| compound | symmetry | case | functional | remark | result |
|---|---|---|---|---|---|
| Fe$_2$O$_3$ | R$\bar{3}$c | +3% biaxial strain in the (0001) plane, other dimensions held | PBEsol | doubtful: the average over energy may be far from the value at the Fermi level itself, and can even change the other way | density of states within about 0.2 eV of the Fermi level 0.887 states/eV per atom |
| Fe$_2$CoNi | P4/mmm | +0.5% biaxial strain in the (100) plane | PBEsol | - | density of states within about 0.2 eV of the Fermi level 1.189 states/eV per atom; mean Fermi velocity 2.302 10⁵ m/s; spin polarisation near the Fermi level -76.06 %; largest spin moment on one atom 2.663 μB; energy relative to the unstrained cell 0.034 meV/atom; mean in-plane stress, positive in tension 0.034 GPa |
| Ca$_3$In | Fm$\bar{3}$m | -0.75% biaxial strain in the (111) plane | PBE | - | density of states within about 0.2 eV of the Fermi level 0.660 states/eV per atom; mean Fermi velocity 4.401 10⁵ m/s; energy relative to the unstrained cell 0.769 meV/atom; mean in-plane stress, positive in tension -0.540 GPa |
| RhIrO$_4$ | Cmmm | +2% biaxial strain in the (100) plane | PBEsol | - | density of states within about 0.2 eV of the Fermi level 0.553 states/eV per atom |